Simulation summary

Compound  Space group  System  Method  Calculated electronic band gap [eV]
AcGaF6  R-3m  at 4 GPa  DFT-r2SCAN  7.4
SnZrSi2O7  C2  -  optB88-vdW  3.2